Computed values

Crystal & System & Theory & Remark & Thermodynamic energy threshold E$_{thr}$ at 0 K [eV] \\
\hline
gas-phase dissociative ionization e⁻ + Al(vinyl)2 → Al(vinyl) + C2H3⁺ + 2 e⁻ & - & B2GP-PLYP-D3(BJ)//ωB97X-D3(BJ) & not checked against measurements & 10.86 \\
gas-phase ion-pair formation e⁻ + HfCp2H2 → HfCpH2⁺ + Cp⁻ + e⁻ & - & B2GP-PLYP-D3(BJ)//ωB97X-D3(BJ) & not checked against measurements & 9.57 \\
electron-induced fragmentation of gas-phase TeO into O⁺, a neutral tellurium atom and 2 outgoing electrons & - & r2SCAN-D4//ωB97X-D3(BJ) & not checked against measurements & 17.66 \\
gas-phase dissociative electron attachment e⁻ + InMe(O2CH) → In(O2CH)⁻ + CH3 & - & r2SCAN-D4//ωB97X-D3(BJ) & not checked against measurements & 0.28 \\
reaction Sn(O)H(g) + e⁻ → SnH⁺(g) + O⁻(g) + e⁻ & - & CCSD(T)//ωB97X-D3(BJ) & not checked against measurements & 9.47 \\
the gas-phase dissociative electron attachment e⁻ + AuI → Au + I⁻ & - & r2SCAN-D4//ωB97X-D3(BJ) & not checked against measurements & -0.56 \\
the gas-phase dissociative ionization e⁻ + InCl(NH2)2 → In(NH2)2 + Cl⁺ + 2 e⁻ & - & CCSD(T)//ωB97X-D3(BJ) & not checked against measurements & 16.96 \\
ionizing electron–FeBr$_2$(CO) collision in the gas phase that yields the FeBr$_2$ cation, a neutral CO fragment and 2 free electrons & - & B2GP-PLYP-D3(BJ)//ωB97X-D3(BJ) & not checked against measurements & 10.37 \\
gas-phase dissociative electron attachment e⁻ + ZrCl2(OEt) → ZrCl2⁻ + OEt & - & B2GP-PLYP-D3(BJ)//ωB97X-D3(BJ) & not checked against measurements; a structure keeps a stray imaginary mode & 3.91 \\
gas-phase dissociative ionization e⁻ + GeMe3Br → GeMe3 + Br⁺ + 2 e⁻ & - & PBE0-D3(BJ)//ωB97X-D3(BJ) & not checked against measurements & 15.62 \\
the gas-phase dissociative ionization e⁻ + tBuI → tBu + I⁺ + 2 e⁻ & parent molecule: tert-butyl iodide & CCSD(T)//ωB97X-D3(BJ) & - & 12.55 \\
the gas-phase dissociative ionization e⁻ + CH2Br → CHBr⁺ + H + 2 e⁻ & - & CCSD(T)//ωB97X-D3(BJ) & not checked against measurements & 13.29 \\
the gas-phase dissociative electron attachment e⁻ + WClBr3 → WBr3⁻ + Cl & - & B2GP-PLYP-D3(BJ)//ωB97X-D3(BJ) & not checked against measurements & 2.06 \\
the gas-phase ion-pair formation e⁻ + RuF2(CO)2 → RuF(CO)2⁺ + F⁻ + e⁻ & - & ωB97M-V//ωB97X-D3(BJ) & not checked against measurements; a ground state's spin is unsure & 8.94 \\
gas-phase dissociative ionization e⁻ + MoCp2(NH2)2 → MoCp(NH2)2 + Cp⁺ + 2 e⁻ & - & r2SCAN-D4//ωB97X-D3(BJ) & not checked against measurements; a ground state's spin is unsure & 10.41 \\
reaction ZrHF(g) + e⁻ → ZrF⁺(g) + H⁻(g) + e⁻ & - & B2GP-PLYP-D3(BJ)//ωB97X-D3(BJ) & not checked against measurements & 9.09 \\